r²SCAN+rVV10 predicts that a-Zr29.9Y4.1O66 (remark: a learned potential made the glass) has an average O Born effective charge Z* of -2.59 e, an average Y Born effective charge Z* of 4.02 e and an average Zr Born effective charge Z* of 5.16 e.
r²SCAN+rVV10 gives a-Ta–Si–Ti–Ga–O (20.5 at.% Ta, 3.9 at.% Si, 3.9 at.% Ti, 1.8 at.% Ga and 69.8 at.% O) (remark: a learned potential made the glass) an average Ga Born effective charge Z* of 3.27 e, an average O Born effective charge Z* of -2.37 e, an average Si Born effective charge Z* of 4.04 e, an average Ta Born effective charge Z* of 6.06 e and an average Ti Born effective charge Z* of 4.90 e.
r²SCAN+rVV10 predicts that a-In30.8Si7.7O61.5 (remark: a learned potential made the glass) has an average In Born effective charge Z* of 3.24 e, an average O Born effective charge Z* of -2.02 e and an average Si Born effective charge Z* of 3.25 e.
r²SCAN+rVV10 gives amorphous Hf77Si23 oxynitride with 25% N (remark: a learned potential made the glass) an average Hf Born effective charge Z* of 4.82 e, an average N Born effective charge Z* of -2.85 e, an average O Born effective charge Z* of -2.43 e and an average Si Born effective charge Z* of 3.45 e.
r²SCAN+rVV10 predicts that a-Si25.3Zr8O66.7 (remark: a learned potential made the glass; the cells have voids) has an average O Born effective charge Z* of -1.80 e, an average Si Born effective charge Z* of 3.35 e and an average Zr Born effective charge Z* of 4.38 e.
r²SCAN+rVV10 predicts that a-GeAsSe (atomic ratio Ge:As:Se = 21:9:70) (remark: a learned potential made the glass) has an average As Born effective charge Z* of 1.63 e, an average Ge Born effective charge Z* of 2.40 e and an average Se Born effective charge Z* of -0.94 e.
r²SCAN+rVV10 predicts that a-Al36.2Si3.1O60.6 (remark: a learned potential made the glass) has an average Al Born effective charge Z* of 2.80 e, an average O Born effective charge Z* of -1.84 e and an average Si Born effective charge Z* of 3.18 e.
r²SCAN+rVV10 predicts that a-Ge–Ba–Si–O (14.8 at.% Ge, 14.1 at.% Ba, 9.1 at.% Si and 62 at.% O) (remark: a learned potential made the glass) has an average Ba Born effective charge Z* of 2.65 e, an average Ge Born effective charge Z* of 3.16 e, an average O Born effective charge Z* of -1.81 e and an average Si Born effective charge Z* of 3.11 e.
r²SCAN+rVV10 predicts that a-Zr–Ta–Al–O (18.7 at.% Zr, 8.8 at.% Ta, 5.2 at.% Al and 67.3 at.% O) (remark: a learned potential made the glass) has an average Al Born effective charge Z* of 3.14 e, an average O Born effective charge Z* of -2.48 e, an average Ta Born effective charge Z* of 5.97 e and an average Zr Born effective charge Z* of 5.22 e.
r²SCAN+rVV10 predicts that amorphous Hf53La19Y19Si9 oxide (remark: a learned potential made the glass) has an average Hf Born effective charge Z* of 4.82 e, an average La Born effective charge Z* of 4.18 e, an average O Born effective charge Z* of -2.43 e, an average Si Born effective charge Z* of 3.35 e and an average Y Born effective charge Z* of 3.86 e.
r²SCAN+rVV10 predicts that a-Si–B–O–N (20.6 at.% Si, 18.3 at.% B, 45.8 at.% O and 15.3 at.% N) (remark: a learned potential made the glass; the cells have voids) has an average B Born effective charge Z* of 2.10 e, an average N Born effective charge Z* of -1.92 e, an average O Born effective charge Z* of -1.66 e and an average Si Born effective charge Z* of 3.26 e.
r²SCAN+rVV10 predicts that a-Pb–O–Bi–Al–Si (6.8 at.% Pb, 63.3 at.% O, 3.5 at.% Bi, 3.3 at.% Al and 23.2 at.% Si) (remark: a learned potential made the glass) has an average Al Born effective charge Z* of 2.79 e, an average Bi Born effective charge Z* of 3.43 e, an average O Born effective charge Z* of -1.83 e, an average Pb Born effective charge Z* of 2.74 e and an average Si Born effective charge Z* of 3.29 e.
r²SCAN+rVV10 gives a-Hf–La–Ta–O (19.5 at.% Hf, 7.7 at.% La, 6.4 at.% Ta and 66.4 at.% O) (remark: a learned potential made the glass) an average Hf Born effective charge Z* of 4.94 e, an average La Born effective charge Z* of 4.33 e, an average O Born effective charge Z* of -2.49 e and an average Ta Born effective charge Z* of 5.70 e.
r²SCAN+rVV10 gives amorphous As17Ge10Se73 (remark: a learned potential made the glass) an average As Born effective charge Z* of 1.71 e, an average Ge Born effective charge Z* of 2.44 e and an average Se Born effective charge Z* of -0.73 e.
r²SCAN+rVV10 gives a-Hf–Sr–La–O (19.7 at.% Hf, 13.2 at.% Sr, 5.8 at.% La and 61.3 at.% O) (remark: a learned potential made the glass) an average Hf Born effective charge Z* of 4.59 e, an average La Born effective charge Z* of 4.04 e, an average O Born effective charge Z* of -2.41 e and an average Sr Born effective charge Z* of 2.53 e.
r²SCAN+rVV10 predicts that amorphous Si84Al16 oxynitride with 59% N (remark: a learned potential made the glass) has an average Al Born effective charge Z* of 2.80 e, an average N Born effective charge Z* of -2.28 e, an average O Born effective charge Z* of -1.94 e and an average Si Born effective charge Z* of 3.25 e.
r²SCAN+rVV10 gives a-Si–P–Mg–O (24.2 at.% Si, 5.1 at.% P, 4.8 at.% Mg and 65.9 at.% O) (remark: a learned potential made the glass) an average Mg Born effective charge Z* of 2.03 e, an average O Born effective charge Z* of -1.60 e, an average P Born effective charge Z* of 3.45 e and an average Si Born effective charge Z* of 3.22 e.
r²SCAN+rVV10 predicts that amorphous Ge33Te47Se20 (remark: a learned potential made the glass) has an average Ge Born effective charge Z* of 2.13 e, an average Se Born effective charge Z* of -1.72 e and an average Te Born effective charge Z* of -0.78 e.
r²SCAN+rVV10 predicts that a-Bi–Nb–O (23.2 at.% Bi, 12 at.% Nb and 64.8 at.% O) (remark: a learned potential made the glass) has an average Bi Born effective charge Z* of 4.25 e, an average Nb Born effective charge Z* of 5.75 e and an average O Born effective charge Z* of -2.58 e.
r²SCAN+rVV10 gives a-In23.3Ga10Zn8.3O58.3 (remark: a learned potential made the glass) an average Ga Born effective charge Z* of 2.96 e, an average In Born effective charge Z* of 3.21 e, an average O Born effective charge Z* of -2.09 e and an average Zn Born effective charge Z* of 2.12 e.
r²SCAN+rVV10 predicts that amorphous Ge23Sb6Se47S24 (remark: a learned potential made the glass) has an average Ge Born effective charge Z* of 2.46 e, an average S Born effective charge Z* of -1.40 e, an average Sb Born effective charge Z* of 2.69 e and an average Se Born effective charge Z* of -0.79 e.
r²SCAN+rVV10 predicts that amorphous Ta74Ge17Ti9 oxide (remark: a learned potential made the glass) has an average Ge Born effective charge Z* of 4.07 e, an average O Born effective charge Z* of -2.42 e, an average Ta Born effective charge Z* of 6.23 e and an average Ti Born effective charge Z* of 4.82 e.
r²SCAN+rVV10 predicts that a-Zn–Ge–W–O (20.3 at.% Zn, 9.8 at.% Ge, 7.5 at.% W and 62.4 at.% O) (remark: a learned potential made the glass) has an average Ge Born effective charge Z* of 3.36 e, an average O Born effective charge Z* of -1.86 e, an average W Born effective charge Z* of 4.93 e and an average Zn Born effective charge Z* of 2.23 e.
r²SCAN+rVV10 gives a-Si–La–Al–O (23.6 at.% Si, 7.1 at.% La, 4.6 at.% Al and 64.7 at.% O) (remark: a learned potential made the glass) an average Al Born effective charge Z* of 2.71 e, an average La Born effective charge Z* of 3.82 e, an average O Born effective charge Z* of -1.78 e and an average Si Born effective charge Z* of 3.24 e.
r²SCAN+rVV10 predicts that amorphous Si51Li33B16 oxide (remark: a learned potential made the glass) has an average B Born effective charge Z* of 2.22 e, an average Li Born effective charge Z* of 1.05 e, an average O Born effective charge Z* of -1.60 e and an average Si Born effective charge Z* of 3.13 e.
r²SCAN+rVV10 predicts that a-SnSe (atomic ratio Sn:Se = 13:87) (remark: a learned potential made the glass) has an average Se Born effective charge Z* of -0.43 e and an average Sn Born effective charge Z* of 2.86 e.
r²SCAN+rVV10 gives amorphous Zn49Ge22Hf17Sn12 oxide (remark: a learned potential made the glass) an average Ge Born effective charge Z* of 3.51 e, an average Hf Born effective charge Z* of 4.80 e, an average O Born effective charge Z* of -2.09 e, an average Sn Born effective charge Z* of 4.00 e and an average Zn Born effective charge Z* of 2.21 e.
r²SCAN+rVV10 predicts that a-Ta22.6Nb3.5Hf2.9O71 (remark: a learned potential made the glass) has an average Hf Born effective charge Z* of 5.55 e, an average Nb Born effective charge Z* of 5.69 e, an average O Born effective charge Z* of -2.47 e and an average Ta Born effective charge Z* of 6.18 e.
r²SCAN+rVV10 gives a-Si–Al–B–O (17.5 at.% Si, 11.7 at.% Al, 7.3 at.% B and 63.5 at.% O) (remark: a learned potential made the glass) an average Al Born effective charge Z* of 2.68 e, an average B Born effective charge Z* of 2.18 e, an average O Born effective charge Z* of -1.62 e and an average Si Born effective charge Z* of 3.18 e.
r²SCAN+rVV10 predicts that a-Hf–Si–Lu–Al–O (17.5 at.% Hf, 8 at.% Si, 4.9 at.% Lu, 4.5 at.% Al and 65.1 at.% O) (remark: a learned potential made the glass) has an average Al Born effective charge Z* of 2.99 e, an average Hf Born effective charge Z* of 4.72 e, an average Lu Born effective charge Z* of 3.72 e, an average O Born effective charge Z* of -2.19 e and an average Si Born effective charge Z* of 3.46 e.
r²SCAN+rVV10 gives a-Si–Zn–O (25.7 at.% Si, 11.5 at.% Zn and 62.8 at.% O) (remark: a learned potential made the glass) an average O Born effective charge Z* of -1.67 e, an average Si Born effective charge Z* of 3.20 e and an average Zn Born effective charge Z* of 1.98 e.
r²SCAN+rVV10 predicts that a-Si–Al–O (24.3 at.% Si, 10.9 at.% Al and 64.9 at.% O) (remark: a learned potential made the glass; the cells have voids) has an average Al Born effective charge Z* of 2.65 e, an average O Born effective charge Z* of -1.63 e and an average Si Born effective charge Z* of 3.17 e.